Calculated properties

compound  space group  theory  remark  average electron effective mass [m_0]
In2MgS2Te2  C2, monoclinic  DFT (PBEsol)  -  0.17
cadmium tin zinc oxide (CdSn2ZnO4)  Pm, monoclinic  DFT-LDA  -  0.20
strontium calcium tungsten oxide (Sr2CaWO6)  C2/m, monoclinic  r2SCAN+rVV10  -  0.99
AsAt2Cd4P  I-4, tetragonal  r2SCAN meta-GGA  -  0.08
CaLaAgSeTe2  Cmcm  r2SCAN meta-GGA  doubtful: two programs disagree under PBEsol  0.91
AgGaSSe2Zn  P1, triclinic  DFT (PBEsol)  -  0.08
hafnium platinum silicide (HfPtSi)  F-43m, cubic  r2SCAN meta-GGA  -  1.06
intermetallic BaInBi  P3m1, trigonal  DFT-LDA  -  0.15
CsF6RbTe  P3, trigonal  r2SCAN+SOC  doubtful  4.60
francium lutetium silver iodide (Fr2LuAgI6)  Fm-3m, cubic  r2SCAN+SOC  -  0.24
Cd3Hg2SeTe4  R3m, rhombohedral  r2SCAN meta-GGA  doubtful: the gap is so narrow that the bands may be inverted  0.03
sodium yttrium indium iodide (NaYIn2I6)  R3, rhombohedral  r2SCAN meta-GGA  -  1.47
barium aluminum tantalum oxide (Ba2AlTaO6)  P4/mmm, tetragonal  TASK  doubtful  0.46
AsCl3Zn3  Pm, monoclinic  r2SCAN meta-GGA  -  0.26
Ag2LiGaF6  Fm-3m  MS2  -  0.45
CsAuClF2  C2/m  r2SCAN meta-GGA  doubtful  6.52
AlAs2In2Sb  Imm2, orthorhombic  HSE06 hybrid DFT  -  0.05
CsRbLi2Hg2S4  Cmm2  HSE06 hybrid DFT  -  0.54
Na2SrPbBr6  R3  DFT (PBEsol)  -  1.12
W3S5Se  P3m1  rVV10  -  0.47
strontium calcium tin oxide (SrCaSn3O8)  Cm, monoclinic  HSE06 hybrid DFT  -  0.36
BiInSe3  P21/m  DFT (PBEsol)  -  0.12
RbAuSeS  Pmc21  DFT (PBEsol)  -  0.62
LaLu2F3At6  Cm  r2SCAN+D3(BJ)  doubtful  0.81
yttrium scandium indium nitride (Y2ScInN4)  Pmmm, orthorhombic  r2SCAN meta-GGA  -  0.26
Al2As2InSb  P3m1, trigonal  r2SCAN meta-GGA  -  0.08
BCuHg2S4  I-4, tetragonal  DFT (PBEsol)  doubtful: the gap is so narrow that the bands may be inverted  0.07
O4SiSr2  P21/m, monoclinic  DFT (PBEsol)  -  0.44
GeMgO3  P21/m, monoclinic  r2SCAN+D3(BJ)  -  0.38
SrS3  Pc  DFT (PBEsol)  -  0.60
lithium chromium indium oxide (Li2CrInO4)  C2/m, monoclinic  DFT (PBEsol)  -  0.54
cadmium zirconium nitride (CdZrN2)  R-3m, rhombohedral  MVS  -  0.81